First-principles data

PET-MAD-S 1.6 (machine-learned potential) gives BaSrAg2Au2Sn2Se8 (P2) (-1% biaxial strain in the (001) plane) an elastic strain energy of 0.811 meV atom⁻¹ and a mean in-plane normal stress in the tension-positive convention of -0.449 GPa. rev-vdW-DF2 gives Zn2SbTi3O8 (R-3m, rhombohedral) a computed E_gap of 0.00 eV. DFT (PBEsol) predicts that MnRhCoSi (F-43m) (-3% biaxial strain in the (001) plane, other dimensions held) has an orbital part of the moment on the most strongly magnetic element of 0.019 μB, an elastic strain energy of 37.91 meV atom⁻¹ and a mean in-plane normal stress in the tension-positive convention of -17.94 GPa. PET-OMAD-S (machine-learned potential) predicts that V3Re4 (R-3, rhombohedral) (remark: without LO-TO splitting) has a highest-frequency Γ mode without LO–TO splitting of 297 cm⁻¹.